Computed values

[ωB97X-D3(BJ)] complex between the products Si(CH₃)₃(NHNH₂) and HCl of the gas-phase SiCl(CH₃)₃ + N₂H₄ protolysis, S = 0: Si–Cl distance (bond broken in the reaction) = 3.71 Å, Mayer bond index of the Si-Cl bond that the reaction cleaves = 0.05, H–N distance (bond broken in the reaction) = 1.15 Å, Mayer bond index of the H-N bond that the reaction cleaves = 0.61, r_Si–N (bond formed during the reaction) = 1.83 Å, Mayer bond order of the Si–N bond formed in the reaction = 0.91
[RPBE//rev-vdW-DF2] the reaction SiBr* → Br* + Si* on Mo/Si-terminated tetragonal MoSi2(110) (remark: not checked against measurements): energy of reaction with all species adsorbed separately = -0.43 eV